According to r2SCAN, Ta4Nb2Ga3C3 (C2/c) has an electric field gradient Vzz at Nb of 3.55 ×10²¹ V/m², an electric field gradient asymmetry η at the niobium nucleus of 0.10, a Nb quadrupolar coupling constant CQ (absolute value) of 27.5 MHz and a frequency of the uppermost Nb NQR line of 4.57 MHz.
According to r2SCAN, Y2RhIr3 (R-3m) has an electric field gradient Vzz at Y of -0.63 ×10²¹ V/m², an electric field gradient asymmetry η at the yttrium nucleus of 0.00, an electric field gradient Vzz at Rh of -8.23 ×10²¹ V/m² and an electric field gradient asymmetry η at the rhodium nucleus of 0.00.
At the r2SCAN+U level, RbUCl5 (C2/c) shows an electric field gradient Vzz at Rb of -1.03 ×10²¹ V/m², an electric field gradient asymmetry η at the rubidium nucleus of 0.75, a Rb quadrupolar coupling constant CQ (absolute value) of 3.34 MHz and a frequency of the uppermost Rb NQR line of 1.82 MHz.
According to r2SCAN+rVV10, defect chalcopyrite mercury gallium telluride has a K/μ of 1.81, a vl of 3.04 km s⁻¹, a transverse elastic wave velocity vt of 1.72 km s⁻¹, a mean acoustic wave velocity of 1.91 km s⁻¹, a T_Debye of 179 K and an amorphous limit of the lattice thermal conductivity of 0.36 W/m-K.